First-principles data

r2SCAN predicts that β-SiC has a theoretical density of 3.22 g/cm^3, a signed distance to the hull of all other phases (positive above) of -294 meV atom⁻¹ and an atomisation energy per atom of 6.44 eV/atom. Measurements on SiC (F-43m) find a density of 3.21 g/cm³ (β, cubic, theoretical) and a cohesive energy of 1227 kJ/mol (β, 0 K, from formation enthalpies). r2SCAN predicts that BiCd2SbO6 (R3) has a theoretical density of 7.84 g/cm^3, a signed distance to the hull of all other phases (positive above) of 25 meV atom⁻¹ and an atomisation energy per atom of 3.80 eV/atom.